{"compound": "tetragonal Sr₂SnHfO₆", "space_group": "#123", "method": "DFT-PBE", "theoretical density [g/cm^3]": 6.725, "average nearest-neighbor distance ⟨d_NN⟩ [angstrom]": 2.226, "unit-cell parameter a [angstrom]": 4.135, "lattice parameter c [angstrom]": 8.211, "mean distance between the tin site and the 4 closest atoms [angstrom]": 2.056}
{"compound": "orthorhombic NbTaCSi", "space_group": "#25", "method": "DFT-PBEsol", "theoretical density [g/cm^3]": 9.163, "average nearest-neighbor distance ⟨d_NN⟩ [angstrom]": 2.345, "unit-cell parameter a [angstrom]": 2.877, "b lattice parameter [angstrom]": 3.030, "lattice parameter c [angstrom]": 6.526, "mean distance between the tantalum site and the 4 closest atoms [angstrom]": 2.217}
{"compound": "trigonal Nb₂W₂Se₇Te", "space_group": "#156", "method": "PBE+D3(BJ)", "theoretical density [g/cm^3]": 8.128, "average nearest-neighbor distance ⟨d_NN⟩ [angstrom]": 2.581, "unit-cell parameter a [angstrom]": 3.377, "lattice parameter c [angstrom]": 25.53, "mean distance between the niobium site and the 6 closest atoms [angstrom]": 2.586}
{"compound": "rhombohedral SrCaPt₃O₈", "space_group": "#160", "method": "DFT-PBEsol", "theoretical density [g/cm^3]": 7.900, "average nearest-neighbor distance ⟨d_NN⟩ [angstrom]": 2.071, "unit-cell parameter a [angstrom]": 6.279, "lattice parameter c [angstrom]": 15.53, "mean distance between the platinum site and the 6 closest atoms [angstrom]": 2.029}
{"compound": "Nb3TaO8", "space_group": "C222", "method": "DFT-PBEsol", "theoretical density [g/cm^3]": 6.940, "average nearest-neighbor distance ⟨d_NN⟩ [angstrom]": 1.992, "unit-cell parameter a [angstrom]": 5.671, "b lattice parameter [angstrom]": 8.730, "lattice parameter c [angstrom]": 5.680, "mean distance between the tantalum site and the 6 closest atoms [angstrom]": 2.009}
{"compound": "rhombohedral BiTiO₃", "space_group": "#160", "method": "DFT-PBEsol", "theoretical density [g/cm^3]": 8.156, "average nearest-neighbor distance ⟨d_NN⟩ [angstrom]": 2.035, "unit-cell parameter a [angstrom]": 5.584, "lattice parameter c [angstrom]": 6.895, "mean distance between the titanium site and the 6 closest atoms [angstrom]": 1.985}
{"compound": "orthorhombic Al₅Co₃Ni₂", "space_group": "#65", "method": "DFT-PBE", "theoretical density [g/cm^3]": 6.028, "average nearest-neighbor distance ⟨d_NN⟩ [angstrom]": 2.475, "unit-cell parameter a [angstrom]": 4.082, "b lattice parameter [angstrom]": 20.45, "lattice parameter c [angstrom]": 2.831, "mean distance between the aluminum site and the 12 closest atoms [angstrom]": 2.609}
{"compound": "rhombohedral In₄AsSb₃", "space_group": "#160", "method": "DFT-PBEsol", "theoretical density [g/cm^3]": 5.650, "average nearest-neighbor distance ⟨d_NN⟩ [angstrom]": 2.751, "unit-cell parameter a [angstrom]": 4.541, "lattice parameter c [angstrom]": 88.83, "mean distance between the indium site and the 4 closest atoms [angstrom]": 2.781}
{"compound": "rhombohedral Sc₃Y₂N₅", "space_group": "#166", "method": "DFT-PBE", "theoretical density [g/cm^3]": 4.966, "average nearest-neighbor distance ⟨d_NN⟩ [angstrom]": 2.322, "unit-cell parameter a [angstrom]": 3.309, "lattice parameter c [angstrom]": 40.49, "mean distance between the yttrium site and the 6 closest atoms [angstrom]": 2.394}
{"compound": "rhombohedral MoNbCN", "space_group": "#160", "method": "DFT-PBEsol", "theoretical density [g/cm^3]": 8.457, "average nearest-neighbor distance ⟨d_NN⟩ [angstrom]": 2.128, "unit-cell parameter a [angstrom]": 3.106, "lattice parameter c [angstrom]": 15.15, "mean distance between the molybdenum site and the 6 closest atoms [angstrom]": 2.211}
{"compound": "monoclinic SnO₂", "space_group": "#4", "method": "DFT-PBEsol", "theoretical density [g/cm^3]": 3.838, "average nearest-neighbor distance ⟨d_NN⟩ [angstrom]": 1.940, "unit-cell parameter a [angstrom]": 5.404, "b lattice parameter [angstrom]": 9.525, "lattice parameter c [angstrom]": 5.734, "lattice angle β of the conventional cell [deg]": 117.9, "lab value": "SnO2 (tetragonal, P42/mnm): density = 6950 kg/m³ (293 K)"}
{"compound": "orthorhombic Cs₂Pb₂Br₃I₃", "space_group": "#47", "method": "DFT-PBE", "theoretical density [g/cm^3]": 4.500, "average nearest-neighbor distance ⟨d_NN⟩ [angstrom]": 3.318, "unit-cell parameter a [angstrom]": 5.986, "b lattice parameter [angstrom]": 6.241, "lattice parameter c [angstrom]": 12.85, "mean distance between the lead site and the 6 closest atoms [angstrom]": 3.108}
{"compound": "hexagonal LiAlO₂", "space_group": "#194", "method": "DFT (LDA)", "theoretical density [g/cm^3]": 2.875, "average nearest-neighbor distance ⟨d_NN⟩ [angstrom]": 1.780, "unit-cell parameter a [angstrom]": 2.848, "lattice parameter c [angstrom]": 10.84, "mean distance between the aluminum site and the 6 closest atoms [angstrom]": 1.911, "lab value": "LiAlO2 (phase not stated): density = 2.55 g/cm³"}
{"compound": "RuMo2Al", "space_group": "Fm-3m", "method": "DFT-PBEsol", "theoretical density [g/cm^3]": 9.062, "average nearest-neighbor distance ⟨d_NN⟩ [angstrom]": 2.670, "unit-cell parameter a [angstrom]": 6.167, "mean distance between the molybdenum site and the 8 closest atoms [angstrom]": 2.670}
{"compound": "trigonal MgCdZn₂S₄", "space_group": "#156", "system": "30% unlike-species pairs, P3m1 ordering", "method": "DFT-r2SCAN", "theoretical density [g/cm^3]": 3.779, "average nearest-neighbor distance ⟨d_NN⟩ [angstrom]": 2.380, "unit-cell parameter a [angstrom]": 3.936, "lattice parameter c [angstrom]": 25.93}
{"compound": "cubic double perovskite Sr₂AlSbO₆", "system": "+1.5% uniaxial strain parallel to [110]", "method": "DFT-PBE", "theoretical density [g/cm^3]": 5.697, "average nearest-neighbor distance ⟨d_NN⟩ [angstrom]": 2.110, "smallest first-neighbour distance of oxygen [angstrom]": 1.916, "longest center-to-vertex distance in the O coordination polyhedron [angstrom]": 2.004, "average Poisson strain [%]": -0.315}
{"compound": "Ir4GeSi3", "space_group": "Pm", "method": "DFT-PBE", "theoretical density [g/cm^3]": 12.95, "average nearest-neighbor distance ⟨d_NN⟩ [angstrom]": 2.435, "unit-cell parameter a [angstrom]": 5.574, "b lattice parameter [angstrom]": 3.388, "lattice parameter c [angstrom]": 6.284, "lattice angle β of the conventional cell [deg]": 90.04}
{"compound": "NdSn2Pb", "space_group": "P4/mmm", "method": "DFT-PBE", "theoretical density [g/cm^3]": 8.688, "average nearest-neighbor distance ⟨d_NN⟩ [angstrom]": 3.411, "unit-cell parameter a [angstrom]": 4.837, "lattice parameter c [angstrom]": 4.811, "mean distance between the neodymium site and the 12 closest atoms [angstrom]": 3.414}
{"compound": "Mg2NF", "space_group": "R3m", "method": "DFT-PBEsol", "theoretical density [g/cm^3]": 2.557, "average nearest-neighbor distance ⟨d_NN⟩ [angstrom]": 2.010, "unit-cell parameter a [angstrom]": 3.463, "lattice parameter c [angstrom]": 15.31, "Mg-site bond distance averaged over the first neighbor shell [angstrom]": 2.011, "lab value": "Mg2NF (tetragonal, I41/amd): density = 3.07 g/cm³ (X-ray density, powder X-ray diffraction)"}
{"compound": "cubic CoPt", "space_group": "#221", "system": "P = 4 GPa", "method": "DFT-PBEsol", "theoretical density [g/cm^3]": 16.40, "average nearest-neighbor distance ⟨d_NN⟩ [angstrom]": 2.556, "shortest Pt nearest-neighbor distance [angstrom]": 2.556, "lab value": "CoPt (P4/mmm) at ambient pressure: density = 15.5 g/cm³ (permanent magnet grade)"}
{"compound": "cubic Co₃NiSi₈", "space_group": "#221", "system": "+2% uniaxial strain parallel to [110]", "method": "DFT-r2SCAN", "theoretical density [g/cm^3]": 5.030, "average nearest-neighbor distance ⟨d_NN⟩ [angstrom]": 2.299, "smallest first-neighbour distance of cobalt [angstrom]": 2.296, "longest center-to-vertex distance in the Co coordination polyhedron [angstrom]": 2.312, "average Poisson strain [%]": -0.606}
{"compound": "orthorhombic In₂TeO₃", "space_group": "#28", "method": "rev-vdW-DF2", "theoretical density [g/cm^3]": 5.251, "average nearest-neighbor distance ⟨d_NN⟩ [angstrom]": 2.102, "unit-cell parameter a [angstrom]": 10.94, "b lattice parameter [angstrom]": 6.557, "lattice parameter c [angstrom]": 3.573, "mean distance between the indium site and the 6 closest atoms [angstrom]": 2.885}
{"compound": "alpha-Sn", "space_group": "Fd-3m", "method": "DFT-r2SCAN", "theoretical density [g/cm^3]": 5.576, "average nearest-neighbor distance ⟨d_NN⟩ [angstrom]": 2.842, "unit-cell parameter a [angstrom]": 6.564, "mean distance between the tin site and the 4 closest atoms [angstrom]": 2.842, "lab value": "density = 5.75 g/cm³ (grey, diamond, 298 K), a = 6.489 Å (298 K, semiconducting form)"}
{"compound": "monoclinic InBNP", "space_group": "#8", "method": "DFT-PBEsol", "theoretical density [g/cm^3]": 5.341, "average nearest-neighbor distance ⟨d_NN⟩ [angstrom]": 1.847, "unit-cell parameter a [angstrom]": 14.12, "b lattice parameter [angstrom]": 3.019, "lattice parameter c [angstrom]": 5.011, "lattice angle β of the conventional cell [deg]": 96.50}